zinc blende Si₀.₅Ge₀.₅ [F4̄3m, No. 216], cobalt on the silicon site, ordered phase of the alloy, minimum-energy defect configuration at each q; DFT-HSE06 (remark: not checked against measurements); relaxation volume (charge -2, Fermi level at the valence band top): 2.4 Å³; relaxation volume (charge -2, Fermi level at the conduction band bottom): 8.1 Å³; slope of the formation energy with tensile biaxial strain in the (001) plane (charge -2, Fermi level at the valence band top): -17 meV/%; slope of the formation energy with tensile strain under uniaxial stress along [110] (charge -2, Fermi level at the valence band top): -8 meV/%